* HfZrO4 (HZO) (Pc), O-site N (N_O), polar orthorhombic phase, Hf and Zr in alternate (001) planes, charge +2, spin 1/2, on the O site with 2 Hf and 1 Zr at a mean 2.11 Å, about C1 symmetry, nucleus: O with 1 N at 1.38 Å, 2 Hf at 2.21 to 2.29 Å and 1 Zr at 2.45 Å, 1.38 Å from the atom with the most spin: r²SCAN on HSE06 geometries quadrupole coupling eQVzz/h of ¹⁷O -11.2 MHz, net spin on the atom (in its Voronoi cell) 0.138 electrons
* a-SiO2 with 4.1 Si-CH3 groups/nm², etch step (*O)3Si(CH3) + HCl(g) → (*O)3SiCl + CH4(g) (HCl replacing CH3), at the Si atom initially coordinated to three O at 1.62, 1.64 and 1.67 Å and one C at 1.85 Å, breaking the 1.85 Å bond, 1.45 nm² supercell: r²SCAN+rVV10 (remark: may include the release of crowding strain; one patch of a glass that a learned potential made; one site of one small amorphous model) highest occupied level of the slab (after the step, with any gaseous product gone, relative to vacuum) -7.52 eV, lowest unoccupied level of the slab (after the step, with any gaseous product gone, relative to vacuum) -1.35 eV, change in the cell's outward dipole (after the step, with any gaseous product gone, from the surface before the step) -0.20 e Å
* (Gd,Ti):ZrO2, tetragonal P42/nmc, 6.25% Gd plus 3.12% Ti cation-site substitution with compensating vacancies on 1.56% of O sites, cell and ions relaxed to zero stress, single Zr29Gd2TiO63 SQS cell: LDA (remark: not checked against measurements) shortest edge of the pseudocubic cell 5.054 Å, middle edge of the pseudocubic cell 5.054 Å, longest edge of the pseudocubic cell 5.097 Å
* F added to a threefold-coordinated C atom (bonded to three Si) near the 4H-SiC(0001)–Al2O3 interface, distance from interface 2 1.0 Å, within 4H-SiC, (000-1) C-face in contact with Al2O3: r²SCAN (remark: one site in one model; shallow levels aren't counted; a lower structure may be missing; the passivant doesn't stay bonded at the defect; the defect moves or rebonds away from this site) stable charge with the Fermi level at the VBM of 4H-SiC 0.00 e, stable charge with the Fermi level at the CBM of 4H-SiC -2 e
* Na on Ti's site in amorphous Ti42C17N41, mean over sites: RPBE on r²SCAN geometries (remark: not checked against measurements; a learned potential made the glass; only 2 sites gave a value; sites were chosen for an easy hop of the host's atom) binding energy to a neighbouring Ti vacancy (positive if they attract) 0.63 eV
* reaction Al(acac)(CH3)* → Al(acac)* + CH3* on Al/Ir-terminated IrAl(110), acac: acetylacetonate: harmonic transition-state theory on RPBE//rev-vdW-DF2 log10 of the forward rate constant in s⁻¹ (200 °C) 13.0, log10 of the forward rate constant in s⁻¹ (300 °C) 13.1, log10 of the forward rate constant in s⁻¹ (400 °C) 13.1, log10 of the backward rate constant in s⁻¹ (300 °C, per site at unit coverages) 3.7
* initially bare Si(100), with buckled dimers (p(2×2)), then modified (added HF: 6.8 per nm²), recoil ejection of F from the surface, kick along the outward normal to the F atom, which has 1 F-Si bond to the surface and is outermost, 1.18 nm² cell at 0 K: r²SCAN molecular dynamics (remark: this method missed its lab check on differences between elements' cohesive energies; from the kinematics of one elastic head-on hit from behind, so not a sputtering threshold) minimum He ion energy to give the threshold recoil 14.6 eV, minimum Ne ion energy to give the threshold recoil 8.41 eV, minimum Ar ion energy to give the threshold recoil 9.62 eV, minimum Kr ion energy to give the threshold recoil 13.9 eV, minimum Xe ion energy to give the threshold recoil 19.0 eV, minimum electron energy to give the threshold recoil 68.2 keV
* 2×1-reconstructed Si0.5Ge0.5(100) surface, one H per dimer atom, etch step F2(g) → F (on a further Si and a further Ge) + F (on its neighbour Si), with the surface's Si-Ge parted (the first reaction of F2 near the Ge-Si dimer bond of (*Ge)2(*SiH)GeH), lateral cell area of 1.22 nm²: r²SCAN+rVV10 (remark: one random arrangement of the alloy) zero-point correction to the reaction energy (from the separated reactants to the product) 0.04 eV
* Si–Sn bond cleavage in SiH2(OH)-SnH3 (a cluster model of SiGeSn) by F⁻ in aqueous solution, direct mechanism with no adduct intermediate, 3 additional explicit waters, etchant concentration 1 mol/L: PBE0-D3(BJ)/SMD//B3LYP-D4 (remark: this method missed its lab check; a lower path may exist) Gibbs energy barrier at 25 °C (largest rise from the reactants or any minimum reached first) 50.8 kJ/mol, log10 of the Eyring rate per bond in s⁻¹ (25 °C, 1 mol/L of etchant) 3.9
* HfO2 (hafnium oxide) (Pca21), Hf-site Re (Re_Hf): HSE distance from the Re atom to its nearest neighbour, O (charge +3) 1.76 Å, displacement of the Re atom from the lattice site (charge +3) 0.06 Å, distance from the Re atom to its nearest neighbour, O (charge +2) 1.82 Å, displacement of the Re atom from the lattice site (charge +2) 0.05 Å, distance from the Re atom to its nearest neighbour, O (charge +1) 1.95 Å, displacement of the Re atom from the lattice site (charge +1) 0.05 Å
* a-InGaZnO4 with an OH site density of 6.9 sites/nm², reaction O-[C3H9Si]* + HfCl4 → O-HfCl3* + [C3H9Si]Cl at a full inhibitor layer of (dimethylamino)trimethylsilane (bound by SiMe3(NMe2) + H* → SiC3H9* + C2H7N; 3.4 per nm²), supercell area 1.16 nm², p_gas = 10 Pa: transition-state theory on HSE06-D3(BJ)//r²SCAN+rVV10 (remark: not checked against measurements; one patch of a glass that a learned potential made; the slab has a lower form; with estimated vibrations) log10 of the net rate per site in s⁻¹, ignoring competing reactions (150 °C) -19.5, log10 of the net rate per site in s⁻¹, ignoring competing reactions (250 °C) -16.2, log10 of the net rate per site in s⁻¹, ignoring competing reactions (350 °C) -13.9
* the transition state of the gas-phase oxygen transfer Ir(C2H4)Cp + N2O → IrO(C2H4)Cp + N2, singlet path: ωB97X-D3(BJ) (remark: spin-contaminated) magnitude of the imaginary frequency 1525 cm-1, Ir-N distance (additional bond between the two reactants) 3.55 Å, Ir-N Mayer bond order (additional bond between the two reactants) 0.14, total Hirshfeld charge on the first reactant's atoms 0.10 e, magnitude of the net spin population on the first reactant's atoms 0.40
* a-Al2O3 with an OH site density of 7.2 sites/nm², PH3 adsorbed, supercell area 1.11 nm², p_gas = 10 Pa: transition-state theory on rev-vdW-DF2//r²SCAN+rVV10 (remark: not checked against measurements; includes a surface proton's move; one patch of a glass that a learned potential made; the slab has a lower form) log10 of the equilibrium fractional coverage by the intact molecule, ignoring reactions (250 °C) -7.2
* clean (100)-oriented TiN surface, reaction [C4H9S]* + Zr(NMe2)4 → NMe2* + [C4H9S]Zr(NMe2)3 (Zr(NMe2)4 = tetrakis(dimethylamido)zirconium) at a full inhibitor layer of butanethiol (bound by BuSH → C4H9S* + ½ H2; 5.6 per nm²), less one molecule per cell,, supercell area 1.78 nm², p_gas = 10 Pa: transition-state theory on r²SCAN+rVV10 (remark: not checked against measurements; a higher saddle may lie on the way; from a constrained structure, not a true saddle; other bonds change too; the reference layer relaxed to a lower form; with estimated vibrations) log10 of the reverse rate constant in s⁻¹ (250 °C) 0.3
* amorphous In-Ga-Zn oxide (In:Ga:Zn = 1:3:2), nearest metal to an H on metal at an O vacancy holding two H (charge +2): HSE06 on r²SCAN geometries (remark: such values missed their lab check; a learned potential made the glass; some sites include a lasting rearrangement of the glass) size of the quadrupole coupling C_Q of ⁷¹Ga (mean over 6 sites where that is Ga) 13.8 MHz, size of the quadrupole coupling C_Q of ⁷¹Ga (lowest of 6 sites where that is Ga) 7.9 MHz, size of the quadrupole coupling C_Q of ⁷¹Ga (highest of 6 sites where that is Ga) 20.0 MHz, scatter (1σ) of the size of the quadrupole coupling C_Q of ⁷¹Ga (over 6 sites where that is Ga) 4.4 MHz
* reaction of adsorbed Al(CH3)2 with adsorbed MoCl4 to form adsorbed Al(CH3)2Cl and MoCl3 on Mo(110): r²SCAN+rVV10//rev-vdW-DF2 (remark: the same calculation in rev-vdW-DF2 missed its lab check; close to its periodic image, so may depend on the cell's size; only an estimate, as no saddle converged; the top lies below the separated reactants or products) activation barrier from the separately adsorbed reactants 0.06 eV
* ligand redistribution MoO2Br2(g) + AlH3(g) → MoH(O)2Br(g) + AlH2Br(g): CCSD(T)//ωB97X-D3(BJ) (remark: not checked against measurements; the saddle lies below the separated products; its basis overbinds saddles with such heavy atoms, so the barrier is probably too low) activation enthalpy at 298 K (from separated reactants, singlet path) -65.4 kJ/mol
* breakdown of CH2NH already adsorbed on iridium (111) into CH2* and NH*: rev-vdW-DF2 C-N distance in the transition state (breaking bond) 2.20 Å, magnitude of the transition state's imaginary frequency (rigid slab) 480 cm-1, net Bader charge on the adsorbate in the transition state -0.49 e, zero-point correction to the forward barrier -0.13 eV
* Ru substituting for Al at the coincidence interface of RuAl(110) with Ti-terminated TiN(111), substituting on the most compressed Al site, one antisite atom per 1.64 nm², matched at 13:21 surface cells, rotated by 11.3°, TiN strained by 1.7% and -1.2%: r²SCAN (remark: not checked against measurements; an idealized interface, with no sites tried inside the TiN) segregation energy from a substitutional site in bulk RuAl (negative if bound) 0.17 eV
* pristine W(110), reaction Hacac → acac* + H* (by O-H scission; Hacac = acetylacetone (enol)), supercell area 1.13 nm², p_gas = 10 Pa: transition-state theory on optB88-vdW//r²SCAN+rVV10 (remark: r2SCAN+rVV10 missed its lab check on sticking probabilities; with estimated vibrations) log10 of the net rate per site in s⁻¹, ignoring competing reactions (150 °C) 4.3, log10 of the net rate per site in s⁻¹, ignoring competing reactions (250 °C) 4.4, log10 of the net rate per site in s⁻¹, ignoring competing reactions (350 °C) 4.3, log10 of the net rate per site in s⁻¹, ignoring competing reactions (450 °C) 4.3
* cubic Y2O3 (Ia-3), interstitial Zn: HSE (remark: a lower state may be missing; the host's gap may be too narrow; this method missed its lab check) transition level above valence band (+2/0) 4.34 eV, transition level below conduction band (+2/0) 1.31 eV
* N_O in amorphous In-Ga-Zn-O (In:Ga:Zn = 5:1:6), site: O, original first shell: 3 Zn at 1.94/1.97/2.03 Å + 1 In at 2.10 Å: HSE (remark: a learned potential made the glass; not checked against measurements, and a related check on crystals missed; one site in one model) reaction energy of filling the O vacancy (negative if favourable) (from ½N2, charge 0 when empty and -1 when filled, Fermi level at the conduction band minimum) 1.17 eV, reaction energy of filling the O vacancy (negative if favourable) (from ½N2, charge +2 when empty and -1 when filled, Fermi level at the conduction band minimum) 1.82 eV
* RuAl(110) (clean surface), surface Ru atom (bonded to 6 Al and 4 Ru, and to Cl of the adsorbate; 0.2 Å above the adsorbate-free surface's top heavy atom; one of 4 alike) beside intact adsorbed WCl5, adsorption density 1.00 nm⁻²: PBEsol ΔSCF on r²SCAN+rVV10 geometries (remark: its lab check passed, but had no case like this; at best metastable, as a reacted form is lower) core-level Ru 3d5/2 binding-energy shift (relative to the substrate's own line) 0.27 eV
* monoclinic zirconia (P21/c), vacancy-vacancy pair (V_O–V_O), lowest formation energy configuration for each q: HSE (remark: the supercell may bias an open shell's anisotropy; not checked against measurements) change in formation energy at a hydrostatic volume change of -1.5% (charge +1, Fermi level at the valence band top) -54 meV, change in formation energy at a hydrostatic volume change of +1.5% (charge +1, Fermi level at the valence band top) 28 meV, change in formation energy at -2% biaxial strain in the (001) plane (charge +1, Fermi level at the valence band top) -190 meV, change in formation energy at +2% biaxial strain in the (001) plane (charge +1, Fermi level at the valence band top) 10 meV, change in formation energy at -1% strain under uniaxial stress along [100] (charge +1, Fermi level at the valence band top) -39 meV, change in formation energy at +1% strain under uniaxial stress along [100] (charge +1, Fermi level at the valence band top) 29 meV
* NiAl(110) (clean surface), O atom (in C2H3O; bonded to C, and to Al of the surface; accepting an H bond from O) of reacted acetic acid (split into C2H3O (on Al and Ni) and OH (on Al and Ni)), adsorption density 1.08 nm⁻²: r²SCAN on r²SCAN+rVV10 geometries (remark: other products may be lower) Bader charge of O (ground state) -1.34 e, Bader charge of O (with the core hole, counting its charge) -0.84 e, adsorbate's gain of Bader electrons with the core hole (which overstates the charge transfer) 0.79
* complex formed between Al(CH3)2Cl and CH3 prior to the gas-phase abstraction yielding Al(CH2)(CH3)Cl and CH4, total electron spin 1/2: r²SCAN-D4//ωB97X-D3(BJ) (remark: not checked against measurements) enthalpy at 298 K relative to the separated reactants -34.0 kJ/mol
* alpha-quartz GeO2 (P3121), vacancy of O next to a vacancy of O, charge +1, spin 1/2, about C1 symmetry, nucleus: Ge with 3 O at 1.76 to 1.77 Å and 1 Ge at 2.56 Å, 2.56 Å from the atom with the most spin: HSE (remark: this charge is never the stable one; the isotropic part lacks core polarization) principal ⁷³Ge hyperfine value (smallest in size) -248 MHz, principal ⁷³Ge hyperfine value (middle in size) -249 MHz, principal ⁷³Ge hyperfine value (largest in size) -273 MHz
* aqueous [Fe(C2H8NO)2(OH)2(H2O)2]³⁺, octahedral, sextet, ligand bound by 2 alcohol OH, protonated at amine N ×2 and coordinated alcohol O ×2; ligand, in any protonation state: ethanolamine: ωB97M-V/SMD//B3LYP-D4 with no outer waters intrinsic atomic orbital charge on Fe 1.89 e, mean intrinsic atomic orbital charge per ethanolamine ligand 1.01 e, mean intrinsic atomic orbital charge per hydroxide ligand -0.57 e, mean intrinsic atomic orbital charge per water ligand 0.11 e, intrinsic atomic orbital charge on the most positive H 0.444 e, spin population on Fe 4.30
* non-crystalline In-Zn oxide of metal composition In:Zn = 5:1, In atom (bonded to 5 O; 2.78 Å from the defect) at interstitial H (charge -1; as a hydroxyl; nearest metals In at 2.6 Å, In at 2.7 Å, In at 2.8 Å, In at 2.9 Å and In at 2.9 Å): r²SCAN (remark: not checked against measurements; a learned potential made the glass; it may ionize in a larger cell; metals trap two of the electrons, and in HSE06 such forms are almost never as stable as charge +1; includes a lasting rearrangement of the glass; without the cell's charged background, about 0.2 eV higher per unit of positive charge; with the core hole its sign may differ) initial-state In 1s binding-energy shift (relative to its element's mean in the defect-free film) 0.38 eV, initial-state In 1s binding-energy shift (relative to the same atom without the defect) 0.13 eV
* amorphous Si3N4 with areal densities of 4.3 × 10¹⁴ NH2/cm² and 4.3 × 10¹⁴ NH/cm², surface Si atom (bonded to 3 N, and to O of the adsorbate; 1.4 Å below the adsorbate-free surface's top heavy atom) beside intact adsorbed RuO4, adsorption density 0.86 nm⁻²: HSE06 ΔSCF on r²SCAN+rVV10 geometries (remark: its lab check passed, but had no case like this; one small patch, and a learned potential made the glass; the surface is metastable, as it has a lower form; a bond of the surface opens) core-level Si 2p3/2 binding energy (from the vacuum level of the adsorbate-free surface, calibrated to one measured line) 105.71 eV, core-level Si 2p3/2 binding-energy shift (relative to the substrate's own line) 0.45 eV
* gaseous ZrI2⁻, doublet, anion of: zirconium diiodide: ωB97X-D3(BJ) (remark: a ground state's spin is unsure) Zr-I distance (center to ligand) 2.736 Å, I-Zr-I angle 180 degrees
* SiH(NMe2)3 adsorbed on Ru(0001), with a full layer of H in fcc hollows, molecularly adsorbed at 0.99 per nm²: r²SCAN+rVV10 (remark: not checked against measurements) adsorption energy (negative if bound) -0.78 eV